amorphous In-Ga-Zn oxide (In:Ga:Zn = 2:1:1), In atom (neighbours O at 2.00, 2.07, 2.12, 2.16 and 2.39 Å; nearest metal In at 3.19 Å; 2.89 Å from the defect) at interstitial H (charge 0; as H on metal; nearest metals Ga at 1.9 Å, Zn at 2.6 Å, Ga at 2.7 Å, Ga at 2.8 Å and In at 2.9 Å) | LAK on r²SCAN geometries (remark: a learned potential made the glass; the isotropic part lacks core polarization; this form is never the stable one in HSE06) | isotropic part of the ¹¹⁵In hyperfine tensor -29.0 MHz | smallest-magnitude principal value of the ¹¹⁵In hyperfine tensor -28.3 MHz | A_mid(¹¹⁵In) (hyperfine principal value of intermediate magnitude) -29.1 MHz | A_max(¹¹⁵In) (hyperfine principal value of largest magnitude) -29.5 MHz
amorphous In-Ga-Zn oxide (In:Ga:Zn = 4:2:3), In atom (neighbours O at 2.07, 2.09, 2.11 and 2.18 Å; nearest metal Zn at 3.25 Å; 2.33 Å from the defect) at an O vacancy (charge +1; the missing O was bonded to 1 In, 1 Ga and 1 Zn; nearest metals Ga at 1.7 Å, In at 2.3 Å, Zn at 2.4 Å, In at 2.9 Å and Zn at 3.2 Å) | HSE06 on r²SCAN geometries (remark: not checked against measurements; a learned potential made the glass; it may ionize in a larger cell; this method's Ga and In couplings were 30 to 70% too small in two measured radicals; the isotropic part lacks core polarization; this form is never the stable one in HSE06) | isotropic part of the ¹¹⁵In hyperfine tensor 302 MHz | smallest-magnitude principal value of the ¹¹⁵In hyperfine tensor 287 MHz | A_mid(¹¹⁵In) (hyperfine principal value of intermediate magnitude) 288 MHz | A_max(¹¹⁵In) (hyperfine principal value of largest magnitude) 332 MHz